Calculated properties

* SnGe3 [C2/m]: PBEsol minimum pair distance r_min (H atoms omitted) 2.481 angstrom